Computed values

HSE06 run on Mo2CrNbN4 [P-3m1] finished: minimum optical phonon frequency ω_min at the Γ point (imaginary modes negative) = 137.0 cm^-1